Calculated properties

Formula	System	Theory	Remark	Core-level Ti 2p3/2 binding energy (from the Fermi level, calibrated to one measured line) [eV]
bare TiN(100)	surface Ti atom (bonded to 5 N, and to F of the adsorbate; 0.1 Å above the adsorbate-free surface's top heavy atom) beside reacted hexafluorobutadiene (split into C4F5 (on Ti) and F (on Ti)), coverage 0.86 per nm²	RPBE ΔSCF on r2SCAN+rVV10 geometries	its lab check passed, but had no case like this; its calibration, in a metal, may not carry over; other products may be lower	455.57
bare (001) surface of C54-TiSi2	surface Ti atom (bonded to 8 Si, and to Cl of the adsorbate; level with the adsorbate-free surface's top heavy atom) beside intact adsorbed SiMe3Cl, coverage 0.64 per nm²	r2SCAN ΔSCF on r2SCAN+rVV10 geometries	its lab check passed, but had no case like this; the thin slab distorts; the surface is metastable, as it has a lower form; its calibration, in a metal, may not carry over; at best metastable, as a reacted form is lower	453.92